We ran HSE06 on r2SCAN geometries on an O atom (bonded to 3 Ga; 2.69 Å from the defect) at an O vacancy with one H 2.5 Å away (charge -1; as H on metal; the missing O was bonded to 1 Ga and 2 Zn; the metals nearest to the vacant site are Ga at 1.6 Å, Zn at 1.7 Å, Zn at 2.2 Å, Ga at 2.9 Å and Ga at 3.3 Å) in amorphous ternary oxide containing gallium and zinc in a mole ratio of 1 to 1 (remark: such values missed their lab check; a learned potential made the glass; metals trap two of the electrons) and found that its ¹⁷O quadrupole coupling constant (C_Q) is 4.78 MHz.

When an O atom (bonded to 1 In, 1 Ga and 1 Zn; 3.53 Å from the defect) at interstitial H (charge +1; as a hydroxyl; nearest metals Ga at 2.4 Å, In at 2.6 Å, Ga at 2.6 Å, In at 2.9 Å and In at 2.9 Å) in amorphous In-Ga-Zn-O (In:Ga:Zn = 3:1:1) is calculated with LAK on r2SCAN geometries (remark: such values missed their lab check; a learned potential made the glass), the ¹⁷O quadrupole coupling constant (C_Q) is 3.67 MHz.

We ran HSE06 on r2SCAN geometries on an O atom (bonded to 3 Ga at 1.85 to 1.89 Å) (the lower in coupling of 2 such) in a-Ga2O3 (defect-free, melt-quenched sample 8) (remark: such values missed their lab check; a learned potential made the glass) and found that its ¹⁷O quadrupole coupling constant (C_Q) is 6.39 MHz.

We ran HSE06 on r2SCAN geometries on an O atom (bonded to 2 Ga and 1 Zn; 2.87 Å from the defect) at an O vacancy (charge +2; the missing O was bonded to 3 Ga; nearest metals Ga at 2.0 Å, Ga at 2.2 Å, Ga at 2.2 Å, Ga at 3.1 Å and Ga at 3.6 Å) in amorphous ternary oxide containing gallium and zinc in a mole ratio of 5 to 1 (remark: such values missed their lab check; a learned potential made the glass) and found that its ¹⁷O quadrupole coupling constant (C_Q) is 5.34 MHz.

We ran DFT (r2SCAN) on an O atom (bonded to 1 In and 2 Ga at 1.82 to 2.17 Å) in amorphous In-Ga-Zn-O (In:Ga:Zn = 1:4:1) (defect-free, melt-quenched sample 3) (remark: such values missed their lab check; a learned potential made the glass) and found that its ¹⁷O quadrupole coupling constant (C_Q) is 4.34 MHz and its electric-field-gradient (EFG) asymmetry η is 0.48.

We ran HSE06 on r2SCAN geometries on an O atom (bonded to 2 In and 2 Zn; 2.04 Å from the defect) at an O vacancy (charge +2; the missing O was bonded to 2 In and 1 Ga; nearest metals In at 1.4 Å, In at 2.5 Å, Zn at 2.9 Å, Ga at 3.0 Å and Zn at 3.3 Å) in amorphous In-Ga-Zn-O (In:Ga:Zn = 5:1:3) (remark: such values missed their lab check; a learned potential made the glass; includes a lasting rearrangement of the glass) and found that its ¹⁷O quadrupole coupling constant (C_Q) is -1.92 MHz.

When an O atom (bonded to 3 In and 1 Zn at 2.05 to 2.36 Å) in amorphous ternary oxide containing indium and zinc in a mole ratio of 2 to 1 (defect-free, melt-quenched sample 5) is calculated with DFT (r2SCAN) (remark: such values missed their lab check; a learned potential made the glass), the ¹⁷O quadrupole coupling constant (C_Q) is -2.21 MHz and the electric-field-gradient (EFG) asymmetry η is 0.64.

We ran HSE06 on r2SCAN geometries on an O atom (neighbours Ga at 1.93 Å (which has 4 O), Zn at 2.01 Å (4 O), Zn at 2.08 Å (4 O), In at 2.18 Å (5 O); 2.56 Å from the defect) at an O vacancy holding two H (charge 0; as two H on metals; the missing O was bonded to 3 In and 1 Ga; nearest metals Ga at 1.9 Å, In at 2.3 Å, In at 2.4 Å, In at 2.8 Å and Zn at 3.3 Å) in InGaZnO4 in a low-density amorphous state at 5.53 g/cm³ (remark: such values missed their lab check; a learned potential made the glass; includes a lasting rearrangement of the glass; the sign means little, as η is near 1) and found that its ¹⁷O quadrupole coupling constant (C_Q) is -2.36 MHz and its electric-field-gradient (EFG) asymmetry η is 0.95.